According to HSE06, tetragonal YSc₂InN₄ (P4mm, #99) has a calculated smallest direct gap of 1.459 eV.

At the SevenNet-l3i5 (machine-learned potential) level, hexagonal Ta₄Ti₂C₃N₃ (P-62m, #189) shows a formation energy of -0.79 eV per atom.